According to r²SCAN, TaRh2 in I41/amd has a mean interband ε″ (800–2500 nm) of 38.
According to r²SCAN, PaRuP in P-6m2 has a mean interband ε″ (800–2500 nm) of 34.
At the r²SCAN level, Mg3TiIr4 in P4/mmm shows a mean interband ε″ (800–2500 nm) of 18.
According to r²SCAN, BaZn<sub>4</sub>Ge<sub>3</sub> in P4/mmm has a mean interband ε″ (800–2500 nm) of 29.
At the r²SCAN level, Ta6S in P-1 shows a mean interband ε″ (800–2500 nm) of 44.
At the r²SCAN level, ScRuIr<sub>2</sub>B in P4/mmm shows a mean interband ε″ (800–2500 nm) of 17.
At the r²SCAN level, CeMoN<sub>3</sub> in Pnma shows a mean interband ε″ (800–2500 nm) of 19.
According to r²SCAN, Ca<sub>2</sub>CuGe<sub>3</sub> in Fmmm has a mean interband ε″ (800–2500 nm) of 14.
At the r²SCAN level, PrNiGa in Pnma shows a mean interband ε″ (800–2500 nm) of 33.
According to r²SCAN, Hf<sub>2</sub>Ni<sub>3</sub>Zn in P4mm has a mean interband ε″ (800–2500 nm) of 17.
At the r²SCAN level, ScZr in Pnma shows a mean interband ε″ (800–2500 nm) of 34.
At the r²SCAN level, Sc<sub>4</sub>CuZn<sub>2</sub>Al in R-3m shows a mean interband ε″ (800–2500 nm) of 15.
According to r²SCAN, NbMnNiPt in Pmmm has a mean interband ε″ (800–2500 nm) of 36.
According to r²SCAN, ZrPt<sub>5</sub>As in P4/mmm has a mean interband ε″ (800–2500 nm) of 35.
According to r²SCAN, Ti<sub>4</sub>TaCo<sub>5</sub> in P4/mmm has a mean interband ε″ (800–2500 nm) of 21.
According to r²SCAN, Pd<sub>6</sub>AuSn in C2/m has a mean interband ε″ (800–2500 nm) of 35.
According to r²SCAN, Li<sub>3</sub>La<sub>2</sub>AlSn<sub>4</sub> in P-4m2 has a mean interband ε″ (800–2500 nm) of 20.
According to r²SCAN, La<sub>2</sub>ZrRh<sub>4</sub>As<sub>3</sub> in P-4m2 has a mean interband ε″ (800–2500 nm) of 24.
At the r²SCAN level, Sc<sub>2</sub>Ni in P-62m shows a mean interband ε″ (800–2500 nm) of 22.
According to r²SCAN, MgZn2-type KAu<sub>2</sub> has a mean interband ε″ (800–2500 nm) of 11.
At the r²SCAN level, ZrNbC2 in R-3m shows a mean interband ε″ (800–2500 nm) of 16.
According to r²SCAN, Sc3Zr2Si3 in P63/mcm has a mean interband ε″ (800–2500 nm) of 21.
According to r²SCAN, Sc<sub>3</sub>PtZn<sub>3</sub>Si<sub>2</sub> in P-62m has a mean interband ε″ (800–2500 nm) of 29.
According to r²SCAN, PtCu9Au2 in P4/mmm has a mean interband ε″ (800–2500 nm) of 50.